hybrid DFT (HSE06) predicts that Ir₅La₂Ni₅ (Pmmm) has an average DOS within approximately ±0.4 eV of the Fermi level of 0.559 states/eV per atom.
DFT-PBEsol gives Er at the Y position in N₃Y₂Zr₂ (C2/m) (16.7% Er substitution) an average DOS within approximately ±0.4 eV of the Fermi level of 0.558 states/eV per atom, a spin polarization near E_F of -29.11 %, a total spin magnetic moment of the cell of 2.471 μB and a maximum site-projected spin moment of 2.614 μB.